Computed values

formula; space group; case; functional; remark; result
rutile O2Ti; -; Pt on the Ti site, net spin 1 μB at charge +1 and 0 μB at charge 0; DFT-r2SCAN; "depends on the cell's size; such values missed their lab check"; "effective phonon energy at charge +1, +1/0 configuration coordinate 28 meV; lattice relaxation energy in charge state 0, starting from the relaxed structure of charge state +1 0.59 eV; Huang–Rhys factor S for relaxation in charge state 0 from the geometry of charge state +1 13; effective phonon energy at charge 0, +1/0 configuration coordinate 31 meV; emission FWHM at 0 K for electron capture in charge state +1 0.44 eV"
monoclinic indium gallium zinc oxide InGaZnO4; P2/m, No. 10; N-H pair (N(O)–H(i)), with its cations ordered, on the O site with 2 Ga + 2 Zn neighbours at a mean 2.03 Å, net spin 1 μB at charge +3 and 0 μB at charge +2, in a metastable form at charge +2; DFT-r2SCAN; "one charge is never the lowest (negative U); the pair isn't bound at some charges; one charge would lose its carrier to a band; such values missed their lab check"; "effective phonon energy at charge +3, +3/+2 configuration coordinate 27 meV; lattice relaxation energy in charge state +2, starting from the relaxed structure of charge state +3 1.34 eV; Huang–Rhys factor S for relaxation in charge state +2 from the geometry of charge state +3 37; effective phonon energy at charge +2, +3/+2 configuration coordinate 33 meV"